Calculations on the (201) surface of SrAg2V4O12 [P4/nbm] with r2SCAN meta-GGA yield a surface energy per unit area of 0.60 J m⁻².
Calculations on BaIrSb2 [Cmcm] with r²SCAN+rVV10 yield a net spin moment of 0.00 Bohr magnetons per atom.
With HSE06 hybrid DFT, we obtain for monoclinic Al8O7Cl8 [P21/m, No. 11] a calculated E_gap of 2.45 eV.
Calculations on orthorhombic lithium iron(III) oxide [Pnma, No. 62] with HSE06 hybrid DFT yield a site magnetic moment (max.) of 3.99 μB, a net magnetization of 0.00 T and an energy of the lowest non-ferromagnetic order relative to the ferromagnetic state of -116 meV per magnetic atom. As measured, LiFeO2 (tetragonal, I41/amd) has an ordered moment of 4.5 μB (for Fe, 77 K).